First-principles data

[r²SCAN (VASP, relaxed, cutoff ev: 450, datasets: semicore)] Ga for Si in plane 2 (site 4, with 2 Ti and 4 Si as neighbours) at a contact of amorphous Ti0.50Si0.50 on Si, sample 9: segregation energy from the bulk = -1.42 eV, shift of the electron barrier = 0.089 eV, volume added by the dopant = -0.838 Å³
[r²SCAN (VASP, unrelaxed, k points: 4)] Se substituting for Si in atomic plane 5 of the interface between amorphous Ti₀.₅₀(Si,Ge)0.50 and Si₀.₅Ge₀.₅ (site 2, coordinated by 1 Ge and 3 Si, sample 13): segregation energy from the bulk = -0.65 eV, shift of the electron barrier = -0.710 eV
[r²SCAN (our DFT code, on VASP's structure, spin orbit: False)] Sn-on-Si defect in atomic layer 4 (site 1, next to 4 Si atoms) of the Si/amorphous Hf₀.₅₀Si₀.₅₀ junction, sample 2: segregation energy from the bulk = 0 eV, shift of the electron barrier = 0.045 eV
[HSE06 + spin-orbit coupling] As for Si in plane 4 (site 6, with 4 Si as neighbours) at a contact of amorphous Ti0.50Si0.50 on Si, wide sample 6: segregation energy from the bulk = -0.56 eV, shift of the electron barrier = -0.416 eV
[r²SCAN (VASP, relaxed, k points: 4)] B for Si in plane 4 (site 4, with 4 Si as neighbours) at a contact of amorphous Ti0.50Si0.50 on Si, sample 14: segregation energy from the bulk = -0.54 eV, shift of the electron barrier = 0.499 eV, volume added by the dopant = -9.67 Å³
[HSE06 + spin-orbit coupling] C in a void of the film (site 2, with 3 Ti, 1 Ge and 4 Si as neighbours) at a contact of amorphous Ti0.50(Si,Ge)0.50 on Si0.5Ge0.5, sample 16: segregation energy from the bulk = -0.69 eV, shift of the electron barrier = 0.116 eV
[r²SCAN (VASP, relaxed)] phosphorus incorporated interstitially in an amorphous Ti₀.₆₂(Si,Ge)0.38 film contacting Si₀.₅Ge₀.₅ (site 1 of sample 4, with 4 titanium, 2 germanium and 1 silicon neighbors): segregation energy from the bulk = -1.07 eV, shift of the electron barrier = 0.032 eV, volume added by the dopant = 6.78 Å³
[HSE06 + spin-orbit coupling] sample 11 of the Si₀.₅Ge₀.₅/amorphous Ti₀.₅₀(Si,Ge)0.50 junction with Al in place of Si at film site 1 (neighboring atoms: 2 Ge and 2 Si): segregation energy from the bulk = -0.87 eV, shift of the electron barrier = 0.146 eV